DFT results

Q: What does HSEsol give for the (110) surface of Rh4NiIn5 in P4/mmm (6.6 Å film) (remark: doubtful)?
A: The DOS near EF (about ±0.2 eV) is 0.355 states/eV per atom.

Q: What does r²SCAN+D3(BJ) give for a neutral missing Zn atom (site 5 of 5) in orthorhombic Cd3Zn5Se8 in Pmm2 (32-atom cell, from the pure elements) (remark: doubtful: it includes the strain energy of another functional's geometry)?
A: The E_form is 3.85 eV.

Task: estimate the r²SCAN result for Zr substituting for Hf in HfTi4C5 in R-3m (1 in 4).
Answer: DOS near EF (about ±0.4 eV) 0.140 states/eV per atom

Task: estimate the PET-OMat-S (machine-learned potential) result for La-site Hf in orthorhombic LaRu2AlO6 in Pmn2_1 (1 in 4).
Answer: ΔE_sub -0.43 eV

Q: What does PET-OMAD-S (machine-learned potential) give for V3SbRh12 in Im-3m?
A: The Hill-averaged shear modulus GH is 142.2 GPa, the VRH-averaged elastic modulus E is 358.2 GPa, the frequency of the highest optical mode at Γ in the computed cell is 252.0 cm^-1, the alloy formation enthalpy from the Pm-3m parent compounds VRh3 and SbRh3 is -3.072 meV atom⁻¹, the Poisson's ratio (Voigt–Reuss–Hill average) is 0.259 and the speed of sound (longitudinal, polycrystalline) is 6.169 km/s.

Q: What does PBEsol give for WRh3 in P63/mmc?
A: The DOS near EF (about ±0.4 eV) is 0.695 states/eV per atom.

Q: What does MACE-MPA-0 (machine-learned potential) give for orthorhombic TiAlIr2Co4 in Pmm2?
A: The cell volume per atom is 12.6 A^3/atom.

Task: estimate the PBEsol result for a neutral missing Ni atom in tetragonal CeNiSb2 in P4/nmm (32-atom cell, from the pure elements).
Answer: E_form 0.34 eV